Simulation summary

Crystal & Symmetry & Case & Functional & Remark & Ionization energy [eV] \\
\hline
Al2Si2O7 & P21/c & (010) surface, 14.0 Å film & HSE06 hybrid DFT & - & 9.05 \\
orthorhombic Cd4HgSeTe4(100) surface & Imm2 & 4.5 Å thin film & r2SCAN meta-GGA & - & 5.62 \\
BaBi2O6 & P-31m & (11-20) surface, 5.6 Å film & r2SCAN meta-GGA & - & 7.44 \\
monoclinic Mg3Pb4Se7(110) surface & C2/m & 8.0 Å thin film & DFT (PBEsol) & - & 5.03 \\
AgZn2BO4 & I-42m & (100) surface, 11.8 Å film & HLE17 & - & 7.86 \\
tetragonal CaSnS2(101) surface & P4/nmm & 7.6 Å thin film & HLE17 & - & 6.21 \\
Ga3PAs2 & - & slab cut parallel to the (010) plane, t_film ≈ 10 Å, surface ∥ parent {10-10}_hex & HSEsol & - & 5.35 \\
orthorhombic SrHN(001) surface & Cmcm & 13.6 Å thin film & optB88-vdW & - & 2.92 \\
rhombohedral Pb2CdSn2S5(11-20) surface & R-3m & 8.1 Å thin film & DFT-LDA & - & 4.81 \\
WMoS4 & Cm & sheet, 1 layer & rev-vdW-DF2 & - & 6.04 \\
trigonal BaZn2Sb2(10-11) surface & P-3m1 & 10.5 Å thin film & DFT (PBEsol) & - & 3.71 \\
monoclinic Cd2Zn3Se2Te3(010) surface & Cm & 8.6 Å thin film & DFT (PBEsol) & - & 5.41 \\
WReS4 & P-1 & sheet, 2 layers & rVV10 & - & 5.85 \\
trigonal ordered In0.5Ga0.5Se & P3m1 & 2D form, 2 ML & DFT-LDA & - & 5.87 \\
hexagonal NaGeSb(10-10) surface & P63mc & 7.0 Å thin film & DFT-LDA & - & 3.75 \\
monoclinic Ba3MoO6(010) surface & C2/m & 12.1 Å thin film & HSE06 hybrid DFT & doubtful: the cells may differ in a second way, such as a distortion that only some of them made, so their differences needn't come from the stated change & 5.42 \\
Ca2CdBi2 & Cmc21 & (010) surface, 17.5 Å film & HISS & - & 3.44 \\
monoclinic YBiO4(010) surface & C2/c & 16.6 Å thin film & r2SCAN+D3(BJ) & - & 7.37 \\
monoclinic CsHSe(100) surface & P21/m & 9.5 Å thin film & N12-SX & - & 4.59 \\
tetragonal Cs2PtHgBr6(100) surface & I4/mmm & 15.6 Å thin film & HSE06 hybrid DFT & - & 6.48 \\
monoclinic La3AgO6(110) surface & P2/m & 9.5 Å thin film & r2SCAN+D3(BJ)-ATM & - & 5.56 \\
rhombohedral Cs3GaF6(11-20) surface & R-3 & 13.4 Å thin film & DFT (PBEsol) & - & 6.80 \\
trigonal YInSnBr6(11-20) surface & P312 & 11.1 Å thin film & r2SCAN meta-GGA & - & 6.32 \\
MgZrTiO5 & C2/m & (100) surface, 10.0 Å film & rMS-RPBEl & - & 7.10 \\
rhombohedral RbAlSbH(11-20) surface & R3m & 17.5 Å thin film & r2SCAN+SOC & - & 3.73 \\
triclinic Mo2RuTe4(100) surface & P-1 & 13.8 Å thin film & HSEsol & - & 4.91 \\
tetragonal caesium perrhenate(001) surface & I41/amd & 14.7 Å thin film & HSE06@PBE & - & 8.52 \\
tetragonal Cs2AsF5(100) surface & I4mm & 6.6 Å thin film & HSE06 hybrid DFT & - & 7.08 \\
tetragonal BaPbCl4(101) surface & P4/mmm & 8.2 Å thin film & DFT (PBEsol) & - & 6.77 \\
orthorhombic Cu2ZnGeS2Se2(110) surface & Pmn21 & 10.0 Å thin film & HSE06 hybrid DFT & - & 5.62 \\
CdSn4Se5 & I4/m & (110) surface, 13.2 Å film & HSE06 hybrid DFT & - & 4.49 \\
AgSbS2 & Pnma & (010) surface, 9.6 Å film & r2SCAN meta-GGA & - & 5.68 \\